Simulation summary

r²SCAN+U predicts that Rb2Pu(PO4)2 in #147 has an unsigned on-site spin magnetic moment (Pu, w/ SOC) of 3.43 μ_B and a net spin magnetisation including spin-orbit coupling of 3.85 μB per formula unit.